Computed values

[DD-PBE0 on HSE06 geometries] ZnO, defect pair of a Cu-for-Zn substitution and a N-for-O substitution, charge -1, spin 1/2, about C3v symmetry, nucleus: Zn with 4 O at 1.95 to 1.98 Å, 3.25 Å from the atom with the most spin, mean of 3 alike (remark: the isotropic part lacks core polarization): a_iso(⁶⁷Zn) = 1.95 MHz, axial hyperfine parameter b(⁶⁷Zn) (where A∥ = a + 2b) = 0.32 MHz